At the r2SCAN level, the Fe1 Ta5 (110) surface (P4/mmm) (9.0 Å thick film) (remark: doubtful: it includes the strain energy of another functional's geometry) shows a surface formation energy of 2.61 J m⁻².

At the SevenNet-0 (machine-learned potential) level, Ga1 In1 Li2 S4 (I-4) shows a G<sub>Hill</sub> of 17.54 GPa, a Young's modulus (Voigt–Reuss–Hill average) of 44.97 GPa, an elastic modulus C<sub>11</sub> of 46.63 GPa, an elastic modulus C<sub>12</sub> of 23.31 GPa, an elastic modulus C<sub>13</sub> of 29.43 GPa and an elastic modulus C<sub>33</sub> of 54.85 GPa.

At the PBEsol level, a (11-20)-oriented slab of C4 V1 W1 Zr2 (thickness ≈ 8 Å, Nb substituted for the outermost Zr) (remark: doubtful: the cells may differ in a second way, such as a distortion that only some of them made, so their differences needn't come from the stated change) shows a vacuum work function of 4.09 eV.

At the PBEsol+DMFT level, a neutral barium vacancy defect (site 1 of 2) in barium cobalt tantalate (P-3m1) (30 atoms per supercell) shows a largest lasting magnetic moment of any d shell in the paramagnetic regime of 3.732 Bohr magnetons and an instantaneous d-shell moment (maximum over sites) of 3.764 Bohr magnetons.